Formula; Symmetry; Method; Screening parameter [Å⁻¹]
LiGe2N3; Cc; a fit to the RPA's screening (on r2SCAN's bands); 1.39
Zn3H2Cl4; Fdd2; a fit to the RPA's screening (on r2SCAN's bands); 1.19